Simulation summary

argutite (germania), under uniaxial strain of -0.75% in the [110] direction by PBE → average lateral strain 0.071 %
beta-ditantalum nitride, under uniaxial strain of +1.2% in the [0001] direction by PBE → average lateral strain -0.393 %
Hf2NbO6 (P-3m1), under uniaxial strain of -2.4% in the [0001] direction by PBE → average lateral strain 0.963 %
TaAl (P4/mmm), under uniaxial strain of +1% in the [001] direction by PBEsol → average lateral strain -0.270 %
Ga3Al2N2As3 (R3m), -1.5% uniaxial strain along [0001] by PBE → average lateral strain 0.396 %
w-BN (P63mc), +2% uniaxial strain along [0001] by PBEsol → average lateral strain -0.105 %
TaMoSe2Te2 (P-6m2), under uniaxial strain of -1.2% in the [1-100] direction by rev-vdW-DF2 → average lateral strain 0.333 %
PbCdSeTe (R3m), under uniaxial strain of -1.6% in the [0001] direction by r2SCAN → average lateral strain 0.541 %
CuInSe2 (copper indium diselenide) (R3m), under uniaxial strain of +2% in the [11-20] direction by PBEsol → average lateral strain -0.693 %
SnSiC2 (P3m1), under uniaxial strain of -3% in the [0001] direction by PBEsol → average lateral strain 0.510 %
RbZn4As3 (P4/mmm), +0.8% uniaxial strain along [110] by PBEsol → average lateral strain -0.295 %
chalcopyrite copper indium sulfide (I-42d), under uniaxial strain of +0.75% in the [110] direction by PBEsol → average lateral strain -0.252 %
β-quartz silicon dioxide, under uniaxial strain of +1.5% in the [1-100] direction by r2SCAN → average lateral strain -0.487 %
HgSnSe3 (P3m1), +1.2% uniaxial strain along [11-20] by PBE+D3(BJ) → average lateral strain -0.409 %
MgZnO2 (R-3m), under uniaxial strain of +1.2% in the [0001] direction by PBE → average lateral strain -0.256 %
AgTaO3 (silver tantalate) (R-3c), under uniaxial strain of -0.75% in the [0001] direction by PBEsol → average lateral strain 0.276 %
Ga2AlP2As (P3m1), under uniaxial strain of -2% in the [1-100] direction by PBEsol → average lateral strain 0.490 %
BiSbTe3 (R3m), under uniaxial strain of +1.5% in the [1-100] direction by PBE+D3(BJ) → average lateral strain -0.492 %
WMoCo6 (P-6m2), -1.5% uniaxial strain along [11-20] by PBE → average lateral strain 0.392 %
Zn7S2Se5 (R3m), under uniaxial strain of +2.25% in the [0001] direction by PBE → average lateral strain -0.510 %
SiGe (I-4m2), +2% uniaxial strain along [110] by PBEsol → average lateral strain -0.524 %
BaSrHf2O6 (P4/mmm), under uniaxial strain of +2.4% in the [110] direction by PBEsol → average lateral strain -0.548 %
Nb4C3Si (P63/mmc), -2% uniaxial strain along [0001] by r2SCAN → average lateral strain 0.647 %
SrCaAl2O6 (P4/mmm), -1.5% uniaxial strain along [001] by PBE → average lateral strain 0.393 %
monoclinic tungsten(VI) oxide (P21/c), under uniaxial strain of +0.8% in the [001] direction by PBE (remark: doubtful: the cells may differ in a second way, such as a distortion that only some of them made, so their differences needn't come from the stated change) → average lateral strain -0.384 %
GdCo5 (P6/mmm), under uniaxial strain of -4.5% in the [0001] direction by PBE → average lateral strain 2.092 %
Mo2S3Se (P3m1), under uniaxial strain of -0.5% in the [11-20] direction by PBE+D3(BJ) → average lateral strain 0.090 %
α-Ga2O3 (R-3c), +1% uniaxial strain along [0001] by r2SCAN → average lateral strain -0.226 %
LaYS3 (lanthanum yttrium sulfide) (P3m1), under uniaxial strain of -0.5% in the [11-20] direction by PBEsol → average lateral strain 0.244 %
ScCuS2 (P3m1), under uniaxial strain of -0.8% in the [0001] direction by PBEsol → average lateral strain 0.216 %
RbAgAu6S4 (Cm), under uniaxial strain of +1% in the [010] direction by PBE → average lateral strain -0.240 %
MgGeNP (P3m1), -1% uniaxial strain along [11-20] by PBEsol → average lateral strain 0.215 %